DFT results

With PBEsol ΔSCF on r2SCAN+rVV10 geometries, we obtain for a C atom (in C12H33HfN4; bonded to 2 H, N and C; C-N 1.45 Å, C-C 1.53 Å; one of 3 alike) of reacted Hf(NEtMe)4 (turned into C12H33HfN4 (with H from the slab, on O)) on α-quartz SiO2(0001) with 9.7 geminal silanols per nm² (coverage 0.70 per nm²) (remark: its lab check passed, but had no case like this; other products may be lower) a binding energy E$_b$ of the carbon 1s level with respect to the vacuum level of the surface without adsorbates (calibrated to one measured line) of 290.66 eV.